Task: estimate the r²SCAN+rVV10 result for the reaction SiH2Cl2(g) → SiH2Cl* + Cl* (dissociative adsorption; SiH2Cl goes to the Ge atom and Cl to the Si atom) at two bonded surface atoms (bare Si and bare Ge) on otherwise hydrogen-covered silicon (110) surface (1.25 nm² cell).
Answer: Si-Ge bond length of the newly formed bond in the product 2.40 Å and Cl-Si bond length of the newly formed bond in the product 2.09 Å

Q: What does ωB97M-V//r²SCAN+rVV10 give for the reaction Mg(C5H5)2(g) + NH2* → NH(MgC5H5)* + C5H6(g) (exchange with a surface group; the two bonds swap partners) at a surface Ga atom on otherwise unpassivated Al0.25Ga0.75N(10-10) surface (a neighbouring N bears H, 1.29 nm² cell) (remark: not checked against measurements; a higher saddle may lie on the way; crowded by its periodic images; one random arrangement of the alloy; the saddle covers only a later part of the step)?
A: The activation barrier from the start of the path is 1.85 eV, the ETS relative to separated reactants is -1.80 eV and the backward barrier from the adsorbed products is 0.78 eV.

Q: What does HSE06//r²SCAN+rVV10 give for the removal of one surface atom as InCl3(g) on initially bare bixbyite In2O3(111) surface at an adsorbed HCl coverage of 3.4 nm⁻² (1.78 nm² cell) (remark: not checked against measurements; an upper bound)?
A: The lowest-energy removal cost among the sites examined, any ligands taken off the surface is 2.71 eV.

Task: estimate the CCSD(T)//ωB97X-D3(BJ) result for dissociative attachment (e + Cu(OH) → OH⁻ + Cu, gas phase) (remark: not checked against measurements).
Answer: thermochemical threshold at 0 K 1.47 eV

Task: estimate the r²SCAN+rVV10 result for bis(cyclopentadienyl)ruthenium adsorbed on a full inhibitor layer of 3-hexyne (bound by hexyne → C6H9* + ½ H2; 3.2 per nm²) on Ru(0001) (clean surface) (1.57 nm² cell).
Answer: closest-contact distance r_min from adsorbate H to inhibitor H 2.18 Å, z-position of the precursor Ru relative to the top heavy atom of the undisturbed layer 2.6 Å and net Bader charge of the adsorbed molecule 0.01 e

Task: estimate the r²SCAN+rVV10 with HSE06 band edges result for an interstitial H atom in 2H-tungsten disulfide (No. 194) (remark: a charge may not be stable; not checked against measurements).
Answer: donor level (+/0) above Ev 0.98 eV, donor level (+/0) below Ec 0.60 eV, acceptor level (0/−) above Ev 1.18 eV and acceptor level (0/−) below Ec 0.40 eV

Q: What does PBE0-D3(BJ)//ωB97X-D3(BJ) give for the gas-phase reaction SiCl(CH3)3 + cyclo[OSiH2OSiH2OSiH2] → Si(CH3)3(OSiH2OSiH2OSiH2Cl) (second reactant: a molecular model of a siloxane ring of three Si; surface modeled: silica) (remark: not checked against measurements)?
A: The ΔH_rxn at 298 K is -24.9 kJ mol⁻¹.

Task: estimate the HSE06 + transition-state theory with a kT/h prefactor result for a C dangling bond (backed by three Si, a C adatom on the hollow site) near the interface of SiO2 on the polar faces of 4H-SiC (model 4) (0.5 Å into the amorphous SiO2 from interface 1, the Si face, (0001), of 4H-SiC against SiO2, total charge 0, reaction: C• + H2 → C-H + H) (remark: one path at one site in one model; the released atom ends up bonded, not free; this method missed its lab check).
Answer: log10(kf/s⁻¹) with zero-point energy correction at 125 °C 8.7, log10(kf/s⁻¹) with zero-point energy correction at 400 °C 10.7, decadic logarithm of the ZPVE-corrected rate constant of the reverse reaction in s⁻¹ at 125 °C -18.5 and decadic logarithm of the ZPVE-corrected rate constant of the reverse reaction in s⁻¹ at 400 °C -5.5

Task: estimate the HSE06 on r²SCAN geometries result for an O atom (bonded to 3 In and 1 Ga; 3.61 Å from the defect) at an O vacancy (charge +2; the missing O was bonded to 2 In and 1 Ga; nearest metals Ga at 1.8 Å, In at 2.5 Å, In at 2.6 Å, In at 2.9 Å and In at 3.4 Å) in amorphous In-Ga oxide (In:Ga = 2:1) (remark: such values missed their lab check; a learned potential made the glass; includes a lasting rearrangement of the glass).
Answer: ¹⁷O C_Q -2.88 MHz

Q: What does r2SCAN meta-GGA give for Ca and Ti co-doped wurtzite AlN (25% and 25% of cation sites, respectively) (stress-free, one quasi-random Al24Ca12Ti12N48 cell)?
A: The c-axis longitudinal acoustic velocity with piezoelectric stiffening is 8.17 km/s.

Q: What does HSE06 hybrid DFT give for a Si-site vacancy in 4H-silicon carbide (No. 186) (4H polytype, charge -2, spin 1, on the quasi-cubic site of Si, about Cs symmetry, nucleus: C with 3 Si at 1.82 Å, 3.37 Å from the atom with the most spin, mean of 2 alike) (remark: not fully relaxed)?
A: The ¹³C hyperfine tensor eigenvalue with the smallest absolute value is 25.6 MHz, the middle principal component of the carbon-13 HFC tensor (ordered by magnitude) is 26.4 MHz, the ¹³C hyperfine principal value Azz (largest in magnitude) is 92.5 MHz and the core-polarization correction to the ¹³C Fermi-contact hyperfine coupling is -25.7 MHz.

Task: estimate the HSE06 ΔSCF on r²SCAN geometries result for an In atom (with a share of the trapped electrons; neighbours O at 2.11, 2.12 and 2.13 Å; nearest metal Ga at 2.59 Å; 3.33 Å from the defect) at interstitial H (charge -1; as a hydroxyl; nearest metals Ga at 2.5 Å, In at 2.6 Å, In at 2.9 Å, Ga at 3.0 Å and In at 3.1 Å) in amorphous In-Ga-O with In:Ga = 3:1 (remark: not checked against measurements; a learned potential made the glass; metals trap two of the electrons, and in HSE06 such forms are almost never as stable as charge +1; without the cell's charged background, about 0.2 eV higher per unit of positive charge).
Answer: indium 3d core-level binding energy minus its mean value in the film without defects -0.34 eV

Q: What does transition-state theory on rev-vdW-DF2//r²SCAN+rVV10 give for the reaction [C4H9S]* + Mo(NMe2)4 → NMe2* + [C4H9S]Mo(NMe2)3 (Mo(NMe2)4 = tetrakis(dimethylamido)molybdenum) at a full inhibitor layer of butanethiol (bound by BuSH → C4H9S* + ½ H2; 5.9 per nm²), less one molecule per cell, on Mo(110) (clean surface) (1.54 nm² cell, gas at 10 Pa) (remark: not checked against measurements; from a constrained structure, not a true saddle; its electronic state is in doubt; with estimated vibrations)?
A: The log10[k(250 °C)/s⁻¹] for the adsorbed precursor state reacting is -55.8.

Task: estimate the rev-vdW-DF2//r²SCAN+rVV10 result for ZrCl4 adsorbed on the clean GaN(10-10) surface (coverage 1.01 per nm², intact) (remark: not checked against measurements).
Answer: adsorbate binding energy Eb (more negative = stronger binding) -3.59 eV

Q: What does RPBE//rev-vdW-DF2 give for NH3* + I* → NH2* + HI* on Al-terminated Al3Ta(110) (remark: a lower minimum lies just before the saddle)?
A: The activation energy relative to the separately adsorbed reactants is 1.51 eV.

Q: What does r2SCAN meta-GGA give for a substitutional Sb impurity at the Hf site in HZO (HfZrO4) (No. 7) (an ordered alloy, in its lowest form at each charge) (remark: not checked against measurements)?
A: The minimum principal component of the elastic dipole tensor, charge state +1, Fermi level at the valence band maximum (positive for expansion) is -4.2 eV, the intermediate principal value of the force dipole tensor (elastic dipole, positive for dilation of the crystal) in the +1 charge state, EF at the valence band top is 0.9 eV and the largest principal value of the elastic dipole tensor in charge state +1 with the Fermi level at the VBM (positive for lattice expansion) is 7.1 eV.